| Compound | Space group | System | Functional | Remark | Result |
|---|---|---|---|---|---|
| AgAu2InSb2 | P-4m2 | - | r2SCAN | - | DOS near EF (about ±0.2 eV) 0.316 states/eV per atom; intraband plasma frequency ωp (isotropic average) 4.441 eV; unscreened plasma energy in the basal plane 4.359 eV; c-axis unscreened plasma energy 4.601 eV; ρ0λ averaged over transport directions 19.61 10⁻¹⁶ Ω m²; (ρλ)_ab 19.66 10⁻¹⁶ Ω m² |
| Ge₃Si₄ | R3̄m, No. 166 | - | PBEsol | without LO-TO splitting | maximum zone-center phonon frequency (no LO-TO splitting) 482 cm-1 |
| ScAgZnAl | F4̄3m, No. 216 | under biaxial strain of +1% in the (001) plane | PBEsol | - | lowest ω_opt(Γ) (< 0 if imaginary) 119.9 cm-1 |
| GaAl₂B₂P₅ | R3m, No. 160 | - | mTASK | doubtful | CBM effective mass 0.38 mₑ |
| Ba₅S₄Se | C2/m, No. 12 | - | PBEsol | - | static dielectric constant 15 |
| Ga₄AsSb₃ | Pmm2, No. 25 | - | HSE06 | - | E_form -0.3 eV/atom |
| Au₂CdSiSe₂Te₂ | C2, No. 5 | - | PBEsol+D3 | - | calculated Eg 0.6 eV |
| Ru₃Zn₂Si | Cmmm, No. 65 | - | SevenNet-l3i5 (machine-learned potential) | - | cell volume per atom 14 Å3/atom |
| GaAl₂As₂Sb | Imm2, No. 44 | - | PBEsol | doubtful | static dielectric constant 14 |
| Ba₃CdN₂O | P4/mmm, No. 123 | - | r2SCAN | - | lowest ω_opt(Γ) (< 0 if imaginary) 51.45 cm-1 |
| Ca₃MgCu₂ | P4/mmm, No. 123 | under biaxial strain of +1% in the (100) plane | LDA | - | DOS near EF (about ±0.2 eV) 0.817 states/eV per atom; energy difference ΔE with respect to the unstrained lattice 0.970 meV atom⁻¹; average in-plane stress (tensile positive) 0.664 GPa |
| Ba₂CdTeO₆ | Fm3̄m, No. 225 | - | r²SCAN+rVV10 | doubtful: it includes the strain energy of another functional's geometry | E_form -2.3 eV/atom |
| AlNbO₄ | P2/c, No. 13 | - | r²SCAN+D3(BJ) | - | calculated smallest valence-to-conduction band gap at the same k-point 3.850 eV |
| Sc₆Bi₂SbS₃ | C2/m, No. 12 | - | LDA (VWN) | doubtful: it includes the strain energy of another functional's geometry | formation energy referenced to the R3̄m phases of Sc₂BiS and Sc₂SbS 2.068 meV atom⁻¹ |
| Ti2InB6 | R-3m | - | r2SCAN | - | DOS near EF (about ±0.2 eV) 0.197 states/eV per atom |
| ScInGa₂N₄ | Cm, No. 8 | - | TASK | - | calculated Eg 2.3 eV |
| Mo₂TaW₂N₅ | P3m1, No. 156 | - | HSE06 | doubtful: it includes the strain energy of another functional's geometry | E_form -0.3 eV/atom |
| Ta₄Nb₃ | R3̄m, No. 166 | - | PBEsol | - | lowest ω_opt(Γ) (< 0 if imaginary) 79.95 cm-1; ρab (phonon-limited, 300 K) 16.41 uOhm cm; phonon-limited electrical resistivity ρc at 300 K 16.67 uOhm cm; e-ph coupling constant 1.038; electron mean free path (EMFP) at 300 K 3.069 nm |
| SrTa₂O₆ | C2/m, No. 12 | - | r2SCAN | - | shortest distance between tantalum and a neighbouring atom 1.824 Å |
| HfRuRhAl | F-43m | - | LDA | - | E_form -0.9 eV/atom |
| SrNb2Pt2 | I4/mmm | - | PBEsol | without LO-TO splitting | maximum zone-center phonon frequency (no LO-TO splitting) 190 cm-1 |
| TaNi2Si2 | I4/mmm | - | PBEsol+DMFT | - | largest screened d-shell local moment in the paramagnetic phase 0.049 μB; maximum instantaneous local moment of a d shell 0.944 μB; mass enhancement factor 1.102 |
| SrMg₂AuGa | I4mm, No. 107 | - | r2SCAN | - | ρab (phonon-limited, 300 K) 20.96 uOhm cm; phonon-limited electrical resistivity ρc at 300 K 15.30 uOhm cm; e-ph coupling constant 0.477; electron mean free path (EMFP) at 300 K 6.746 nm |
| PtB | Pnma | - | WC | - | calculated Eg 0.0 eV |
| Ga₄AlN₃Sb₂ | R3m, No. 160 | - | HSE06 | - | cell volume per atom 17 Å3/atom |
| Ba₄CuAuO₄Cl₂ | C2/m, No. 12 | - | PBEsol | - | bulk elastic modulus 47 GPa |
| Ga₄AlAs₃Sb₂ | R3m, No. 160 | - | r2SCAN | - | lattice parameter a 4.147 Å; c-axis length 50.70 Å; mass density 5.108 g/cc; average nearest-neighbour interatomic distance 2.502 Å; minimum first-shell distance around Sb 2.583 Å; longest Sb–neighbour distance in the first coordination sphere 2.651 Å |
| MgIr₂Sn₂ | P3̄m1, No. 164 | under biaxial strain of +0.75% in the (112̄0) plane | HISS+SOC | - | calculated Eg 0.0 eV |
| Ba₂BiNbO₆ | C2/m, No. 12 | - | LDA | - | cell volume per atom 15 Å3/atom |
| VGeBi | I4mm | - | PET-OMAD-S (machine-learned potential) | - | cell volume per atom 19 Å3/atom |
| K2CdGeSe4 | I-4 | - | LDA | doubtful: the cell is unstable against strain in DFT | elastic constant C11 59.52 GPa; elastic constant C12 23.21 GPa; elastic constant C13 19.37 GPa; elastic constant C33 25.15 GPa; elastic constant C44 10.25 GPa |
| WB₂ | Pmmn, No. 59 | - | r2SCAN | - | DOS near EF (about ±0.2 eV) 0.149 states/eV per atom; intraband plasma frequency ωp (isotropic average) 4.477 eV; ρ0λ averaged over transport directions 18.86 10⁻¹⁶ Ω m² |